First-principles data

GGA-PBE predicts that the (110) facet of ordered Hf0.5Ti0.5Si2 (#22) (8.5 Å slab) has a γ_surf of 2.09 J/m^2.
DFT-LDA gives the (0001) facet of α-Ga2O3 (6.8 Å slab) (remark: doubtful: it includes the strain energy of another functional's geometry) a γ_surf of 1.05 J/m^2.
r2SCAN meta-GGA gives the (001) facet of naquite (FeSi) (11.1 Å slab) a γ_surf of 2.05 J/m^2.
GGA-PBEsol predicts that the (10-11) surface of Mg3Cd (P63/mmc) (11.0 Å film) has a γ_surf of 0.85 J/m^2.
MACE-MPA-0 (machine-learned potential) predicts that the (110) surface of ZrTi2N3 (I4/mmm) (6.5 Å film) has a γ_surf of 1.35 J/m^2.
r2SCAN meta-GGA predicts that the (110) surface of SnGeTe2 (P4/mmm) (12.2 Å film) (remark: doubtful: it includes the strain energy of another functional's geometry) has a γ_surf of 0.12 J/m^2.
GGA-PBEsol gives the (11-20) facet of C2 Hf1 Si1 (#160) (9.8 Å slab) a γ_surf of 1.55 J/m^2.
PET-OMat-S (machine-learned potential) gives the (010) surface of LaAu (Cmcm) (17.0 Å film) a γ_surf of 0.55 J/m^2.
LAK predicts that the (311) surface of antifluorite Mg2Ge (Fm-3m) (5.8 Å film) (remark: doubtful: it includes the strain energy of another functional's geometry) has a γ_surf of 1.16 J/m^2.
GGA-PBE gives the (100) surface of YNbO4 (P21) (15.3 Å film) (remark: doubtful: it includes the strain energy of another functional's geometry) a γ_surf of 0.98 J/m^2.
When the (001) surface of MgO (Fm-3m) is measured, the surface energy is 1.15 J/m² (single crystal, (001) face, 298 K, in air, cleavage). r2SCAN meta-GGA gives the (001) facet of rock-salt MgO (10.5 Å slab) a γ_surf of 1.10 J/m^2.
PET-OMAD-S (machine-learned potential) predicts that the (11-20) facet of Bi3 Pd2 Pt1 (#167) (11.2 Å slab) has a γ_surf of 0.66 J/m^2.
GGA-PBEsol gives the (11-20) facet of ordered In0.5Ga0.5Te (#166) (4.2 Å slab) a γ_surf of 0.21 J/m^2.
PET-OMAD-S (machine-learned potential) gives the (110) facet of P1 Ta1 (#109) (3.5 Å slab) a γ_surf of 2.49 J/m^2.
In the lab, C1 Si1 (phase not stated) shows a mean surface energy of 2.8 J/m² (ceramic). non-SCC DFTB (tight binding) predicts that the (11-20) facet of C1 Si1 (#166) (6.1 Å slab) has a γ_surf of 2.33 J/m^2.
GGA-PBE predicts that the (100) facet of Cu3 In1 O2 (#3) (4.6 Å slab) has a γ_surf of 0.38 J/m^2.